{"formula": "Si-terminated TiSi(210) (lattice constants b < c < a) with adsorbed SiClCH3", "xc": "r2SCAN+rVV10//rev-vdW-DF2", "remark": "the same calculation in rev-vdW-DF2 missed its lab check", "energy of formation from CH4(g), SiH4(g), HCl(g) and H2(g) [eV]": -1.41}
{"formula": "CH3C(CH3)NCCH3 adsorbate on the aluminum-terminated (001) face of θ-CuAl2", "xc": "RPBE//rev-vdW-DF2", "remark": "the same calculation in rev-vdW-DF2 missed its lab check", "formation energy relative to CH4(g), NH3(g) and H2(g) [eV]": 5.44}
{"formula": "NH2NH on Ru(0001) in the presence of preadsorbed EtCp (1.3 ligands/nm²)", "case": "1.59 nm² of surface per periodic cell", "xc": "r2SCAN+rVV10//rev-vdW-DF2", "remark": "the same calculation in rev-vdW-DF2 missed its lab check on clean surfaces", "energy of formation from NH3(g) and H2(g) [eV]": 0.30}
{"formula": "SiH3SiH2SiH2 adsorbed on Si-terminated C54-TiSi2(111) precovered with 17.6 Ti per nm²", "case": "1.36 nm² cell", "xc": "rev-vdW-DF2", "remark": "this method missed its lab check on clean surfaces; the program warned about an electronic state; an adsorbed state may be short-lived", "energy of formation from SiH4(g) and H2(g) [eV]": -2.51, "change in adsorption energy relative to the clean surface (positive = weaker binding) [eV]": -1.71}
{"formula": "C on Si's site near the interface of SiO2 on 4H-SiC(1-100)", "case": "2.8 Å into the 4H-SiC from interface 1, at a site bonded to 4 C, Fermi level at the VBM of 4H-SiC, against graphite and Si", "xc": "r2SCAN", "remark": "one site in one model; not converged with the cell's size; not checked against measurements", "E^f (q = -2) [eV]": 10.07}
{"formula": "CH3NC adsorbed on Mo/N-terminated β-Mo2N(001)", "xc": "rev-vdW-DF2", "remark": "this method missed its lab check", "formation energy relative to CH4(g), NH3(g) and H2(g) [eV]": 1.49}
{"formula": "F on O's site in amorphous InGaZnO4 (cooled at 3 K/ps)", "case": "at an O site originally bonded to In at 2.06 Å, In at 2.09 Å, In at 2.10 Å, Fermi level at the conduction band minimum, against ½F2 and ½O2", "xc": "HSE06 (relaxed in HSE06)", "remark": "a learned potential made the glass; not checked against measurements; one site in one model", "defect formation energy E^f[X^q] for q = +1 [eV]": -0.84, "defect formation energy E^f[X^q] for q = -1 [eV]": -0.31}
{"formula": "CH3C(O)CHCCHCH adsorbed on Ir(111)", "xc": "rev-vdW-DF2", "remark": "this method missed its lab check", "formation energy relative to CH4(g), H2O(g) and H2(g) [eV]": 5.04}